First-principles data

## aqueous acid attack by H3O⁺ on cluster-modeled SiCN (SiF3-NHSi(CH3)3) with hydrolytic Si-N bond rupture, 3 further explicit waters, etchant at 1 mol/L, associative path
ωB97M-V/C-PCM//B3LYP-D4 results
remark: this method missed its lab check; probably too high, as the hydronium must stay beside the bond
Gibbs free energy of association of the separated reactants into the reactant complex at 25 °C: 42.1 kJ/mol
free-energy difference at 25 °C (first intermediate, an adduct, minus separated reactants): 65.7 kJ/mol
G_rel of intermediate 2 (adduct, 25 °C, reference: reactants at infinite separation): 15.7 kJ/mol
relative Gibbs energy of the third transition state (hydrogen transfer, 25 °C, separated reactants = 0): 17.4 kJ/mol
Gibbs energy of the third reaction intermediate (adduct) minus the summed Gibbs energies of the individual reactants at 25 °C: 11.6 kJ/mol
free-energy change at 25 °C on going from the separated reactants to the fourth transition state (in which Si–N breaks and H is transferred): 47.6 kJ/mol

## the aqueous oxidation of the Si-Ge bond of SiH(OH)2-GeH3 (a cluster model of SiGe) by H2O2 with HCl, 3 further explicit waters, etchant at 1 mol/L, its parts already together, multistep oxidation
ωB97M-V/C-PCM//B3LYP-D4 results
remark: this method missed its lab check
Gibbs free energy of association of the separated reactants into the reactant complex at 25 °C: 17.4 kJ/mol
Gibbs energy of activation for TS1 measured from the separated reactants (Si-O formation and H transfer, 25 °C): 45.9 kJ/mol
free-energy difference at 25 °C (first intermediate, an adduct, minus separated reactants): 46.2 kJ/mol
free energy of the hydrogen-transfer transition state TS2 with respect to the isolated reactants at 25 °C: 50.5 kJ/mol
G_rel of intermediate 2 (adduct, 25 °C, reference: reactants at infinite separation): 47.2 kJ/mol
ΔG_TS3 (relative to separated reactants, Ge-O formation, Si-Ge cleavage, O-O cleavage, H transfer, T = 25 °C): 77.7 kJ/mol

## aqueous cleavage of the Ga-O bond of Ga(OH)2(H2O)-OZn(OH)(H2O)2 (a cluster model of an oxide of In, Ga, Zn or Sn, such as IGZO or ITO) by H2O2 (keeping its O-O bond), 3 further explicit waters, etchant at 1 mol/L, a path on which the metal first binds the new group
ωB97M-V/C-PCM//B3LYP-D4 results
remark: this method missed its lab check; includes the metal's uptake of water; the metal may hold too few waters; forms with a further bridge, which can be much lower, were left out
Gibbs free energy of association of the separated reactants into the reactant complex at 25 °C: -21.1 kJ/mol
Gibbs energy of activation for TS1 measured from the separated reactants (Ga-O formation and H transfer, 25 °C): -6.7 kJ/mol
Gibbs free energy of the intermediate (bond intact, new non-water ligand on the metal) relative to the separated reactants at 25 °C: -7.2 kJ/mol
Gibbs free energy of TS2 (Ga–O bond cleavage) relative to the separated reactants at 25 °C: 21.6 kJ/mol

## the aqueous cleavage of the Ti-O bond of Ti(OH)3-OTi(OH)3 (a cluster model of TiO2) by water, 4 further explicit waters, in pure water, hydrolysis
r²SCAN-D4/SMD//B3LYP-D4 results
remark: this method missed its lab check; includes the metal's uptake of water; the metal may hold too few waters; forms with a further bridge, which can be much lower, were left out
Gibbs free energy of association of the separated reactants into the reactant complex at 25 °C: -10.4 kJ/mol
ΔGTS relative to the free reactants for Ti–O bond scission at 25 °C: 37.0 kJ/mol
relative Gibbs energy of the post-reaction complex (25 °C, separated reactants as zero): 25.8 kJ/mol

## aqueous-phase reaction of HF2⁻ and NH4⁺ with the silicon cluster model Si(SiH3)3-SiH3 that breaks the Si–Si bond, 3 further explicit waters, etchant at 1 mol/L, its parts already together, direct path with no adduct
r²SCAN-D4/SMD//B3LYP-D4 results
remark: this method missed its lab check
Gibbs free energy of association of the separated reactants into the reactant complex at 25 °C: 32.9 kJ/mol
Gibbs energy of the transition state relative to the separated reactants (Si-F forming, Si-Si breaking and H transfer, 25 °C): 143.4 kJ/mol
relative Gibbs energy of the post-reaction complex (25 °C, separated reactants as zero): -10.2 kJ/mol

## aqueous-phase reaction of OH⁻ with Si(SiH3)F2-SiH3 (Si cluster model) that breaks the Si-Si bond, no further explicit waters, etchant at 1 mol/L, associative path
LC-ωPBE-D3(BJ)/SMD//B3LYP-D4 results
remark: this method missed its lab check; with so few waters the separated reactants lie too high, so the etchant seems too reactive
Gibbs free energy of association of the separated reactants into the reactant complex at 25 °C: 19.7 kJ/mol
free-energy difference at 25 °C (first intermediate, an adduct, minus separated reactants): -108.2 kJ/mol
ΔG(TS2, Si–Si cleavage) vs. separated reactants at 25 °C: -57.6 kJ/mol
Gibbs free energy of the second intermediate (bond cleaved, new group on the central atom) relative to the separated reactants at 25 °C: -71.9 kJ/mol
relative Gibbs energy of the post-reaction complex (25 °C, separated reactants as zero): -173.8 kJ/mol

## aqueous cleavage of the B-O bond of [BF3-OH]⁻ by HF with H3O⁺, 3 further explicit waters, etchant at 1 mol/L, its parts already together, direct path with no adduct
LC-ωPBE-D3(BJ)/SMD//B3LYP-D4 results
remark: this method missed its lab check
Gibbs free energy of association of the separated reactants into the reactant complex at 25 °C: -0.4 kJ/mol

## acid attack by aqueous H3O⁺ on the silicon nitride model cluster SiF3-NHSiH3 with hydrolysis of its Si–N bond, 4 further explicit waters, etchant at 1 mol/L, associative path
ωB97M-V/SMD//B3LYP-D4 results
remark: this method missed its lab check; probably too high, as the hydronium must stay beside the bond
Gibbs free energy of association of the separated reactants into the reactant complex at 25 °C: 27.4 kJ/mol
first transition-state free energy referenced to the reactants at infinite separation (silicon–oxygen bond formation, 25 °C): 38.3 kJ/mol
free-energy difference at 25 °C (first intermediate, an adduct, minus separated reactants): 36.4 kJ/mol
ΔG(separated reactants → TS2) at 25 °C with 2 H transfers in TS2: 37.4 kJ/mol
G_rel of intermediate 2 (adduct, 25 °C, reference: reactants at infinite separation): -3.2 kJ/mol
relative Gibbs energy of the post-reaction complex (25 °C, separated reactants as zero): -39.3 kJ/mol